| crystal | case | theory | desorption percentage [%] |
|---|---|---|---|
| STF-type GeO2 at 395 K and 8 bar | 10% SF6 in N2, emptied to 0.02 bar | VASP (PBE-TS) | 18.2 |
| CFI-type SiO2 at 370 K and 1 bar | 10% SF6 in N2, emptied to 0.02 bar | Our DFT code (PBE-D4) | 29.9 |